Simulation summary

Crystal & Space group & Theory & Remark & Result \\
\hline
KAuICl & R3m, no. 160 & SevenNet-0 (machine-learned potential) & - & elastic modulus C$_{11}$ 6.53 GPa; elastic modulus C$_{12}$ 5.53 GPa; elastic modulus C$_{13}$ 6.95 GPa; elastic modulus C$_{33}$ 15.44 GPa; elastic modulus C$_{44}$ -0.14 GPa \\
BaSc$_{2}$Y & P4/mmm, no. 123 & MACE-MPA-0 (machine-learned potential) & - & elastic modulus C$_{11}$ 30.55 GPa; elastic modulus C$_{12}$ 33.48 GPa; elastic modulus C$_{13}$ 15.24 GPa; elastic modulus C$_{33}$ 21.78 GPa; elastic modulus C$_{44}$ 15.11 GPa \\
SrAg$_{2}$Te$_{2}$ & P$\bar{3}$m1, no. 164 & PET-OMat-S (machine-learned potential) & doubtful: the cell is unstable against strain in DFT & elastic modulus C$_{11}$ 64.60 GPa; elastic modulus C$_{12}$ 33.67 GPa; elastic modulus C$_{13}$ 28.22 GPa; elastic modulus C$_{33}$ 62.38 GPa; elastic modulus C$_{44}$ -9.68 GPa \\
Cu$_{2}$CaCl$_{4}$ & P$\bar{4}$2m, no. 111 & DFT (PBEsol) & - & elastic modulus C$_{11}$ 27.83 GPa; elastic modulus C$_{12}$ 22.53 GPa; elastic modulus C$_{13}$ 18.80 GPa; elastic modulus C$_{33}$ 27.99 GPa; elastic modulus C$_{44}$ -4.94 GPa \\
Ga$_{3}$InN$_{3}$As & P3m1, no. 156 & hybrid DFT (HSE06) & doubtful: the cell is unstable against strain in DFT & elastic modulus C$_{11}$ 217.0 GPa; elastic modulus C$_{12}$ 102.0 GPa; elastic modulus C$_{13}$ 11.62 GPa; elastic modulus C$_{33}$ 56.87 GPa; elastic modulus C$_{44}$ -28.72 GPa \\
TiCu4 & I4/m & EAM (force field) & - & elastic modulus C$_{11}$ 112.2 GPa; elastic modulus C$_{12}$ 55.78 GPa; elastic modulus C$_{13}$ 55.99 GPa; elastic modulus C$_{33}$ 75.60 GPa; elastic modulus C$_{44}$ 41.02 GPa \\
AuZn$_{2}$Ge & P6$_{3}$/mmc, no. 194 & hybrid DFT (HSE06) & doubtful: the cell is unstable against strain in DFT & elastic modulus C$_{11}$ 65.03 GPa; elastic modulus C$_{12}$ 133.6 GPa; elastic modulus C$_{13}$ 54.67 GPa; elastic modulus C$_{33}$ 138.7 GPa; elastic modulus C$_{44}$ 6.44 GPa \\
Ta$_{5}$Hg & P4/mmm, no. 123 & DFT (PBEsol) & doubtful: the cell is unstable against strain in DFT & elastic modulus C$_{11}$ 282.1 GPa; elastic modulus C$_{12}$ 170.8 GPa; elastic modulus C$_{13}$ 129.8 GPa; elastic modulus C$_{33}$ 289.0 GPa; elastic modulus C$_{44}$ 34.71 GPa \\
HfRhIrSn & F$\bar{4}$3m, no. 216 & hybrid DFT (HSE06) & doubtful: the cell is unstable against strain in DFT & elastic modulus C$_{11}$ 110.4 GPa; elastic modulus C$_{12}$ 260.6 GPa; elastic modulus C$_{44}$ 77.29 GPa \\
HfNbAs & P4/nmm, no. 129 & DFT (PBEsol) & doubtful: the cell is unstable against strain in DFT & elastic modulus C$_{11}$ 177.3 GPa; elastic modulus C$_{12}$ 228.4 GPa; elastic modulus C$_{13}$ 101.2 GPa; elastic modulus C$_{33}$ 331.2 GPa; elastic modulus C$_{44}$ 59.53 GPa \\
Ti$_{6}$GaSi & P$\bar{6}$m2, no. 187 & PET-OMat-S (machine-learned potential) & - & elastic modulus C$_{11}$ 73.98 GPa; elastic modulus C$_{12}$ 205.6 GPa; elastic modulus C$_{13}$ 90.25 GPa; elastic modulus C$_{33}$ 205.7 GPa; elastic modulus C$_{44}$ 59.09 GPa \\
CsAuCl$_{6}$ & R$\bar{3}$, no. 148 & DFT (PBEsol) & - & elastic modulus C$_{11}$ 13.02 GPa; elastic modulus C$_{12}$ 5.47 GPa; elastic modulus C$_{13}$ 4.33 GPa; elastic modulus C$_{33}$ 26.12 GPa; elastic modulus C$_{44}$ 0.99 GPa \\